Simulation summary

Fe4NiP [P4/mcc] was studied in r²SCAN, where its E_form equals -0.01 eV/atom.
Within PBE, Mg2PuSi2 [I4/mmm] is found to have an E_form of -0.26 eV/atom.
Within r²SCAN, (H3O)Li2(HSO4)(SO4)·H2O [P1] is found to have an E_form of -1.45 eV/atom.
Within r²SCAN, Gd2Pt [Pnma] is found to have an E_form of -0.92 eV/atom.
Within r²SCAN+rVV10, AsGd2I2 [P-3m1] is found to have an E_form of -1.69 eV/atom.
Fe3S4 [I-42m] was studied in r²SCAN, where its E_form equals -0.51 eV/atom.
Within r²SCAN, CsNOSi [Pca21] is found to have an E_form of -1.78 eV/atom.
SiYZn [I-4m2] was studied in r²SCAN, where its E_form equals -0.69 eV/atom.
AgEuPt4 [F-43m] was studied in r²SCAN, where its E_form equals -0.64 eV/atom.
YUAs2 [Fd-3m] was studied in r²SCAN, where its E_form equals -1.51 eV/atom.
Measurements on Ca(ClO4)2 (Pbca) find a formation enthalpy of -176.09 kcal/mol (298 K). Within r²SCAN, Ca(ClO4)2 [Fddd] is found to have an E_form of -0.63 eV/atom.
AuCuNa2O4 [P2/c] was studied in r²SCAN+rVV10, where its E_form equals -1.04 eV/atom.
Within r²SCAN, BeGa3SbTe4 [P1] is found to have an E_form of -0.38 eV/atom.
Within r²SCANh, LiNa2Sb [P63/mmc] is found to have an E_form of -0.66 eV/atom.
CrFeGaO6 [I212121] was studied in PBE, where its E_form equals -1.47 eV/atom.
Within HSE06, Ba2CdH6 [P-3m1] is found to have an E_form of -0.36 eV/atom.
Within r²SCAN, PbLuO2F [Pnma] is found to have an E_form of -2.96 eV/atom.
Within r²SCAN+rVV10, As2Cl12Mg3 [P3] is found to have an E_form of -1.58 eV/atom.
Ca2O4Ti [Fd-3m] was studied in r²SCANh, where its E_form equals -3.31 eV/atom.
Mn2Rh [Pnma] was studied in r²SCAN, where its E_form equals -0.39 eV/atom.
CrSi8W3 [P4/mmm] was studied in r²SCAN, where its E_form equals -0.28 eV/atom.
Within r²SCANh, LiMgNaS2 [P3m1] is found to have an E_form of -1.55 eV/atom.
Within r²SCAN, AgLi3Nb2O4 [R-3m] is found to have an E_form of -2.09 eV/atom.
Within PBE, F3IK [P42/mmc] is found to have an E_form of -1.88 eV/atom.